Calculated properties

We ran r2SCAN+D3(BJ) on tetragonal NaLiCuPS4 (I-4) ((001) biaxial strain, ε = +0.8%) and found that its minimum optical phonon frequency ω_min at the Γ point (imaginary modes negative) is 74.39 1/cm, its average high-frequency dielectric constant is 5.170, its directionally averaged long-wavelength refractive index is 2.274 and its birefringence (ne − no) is -0.025.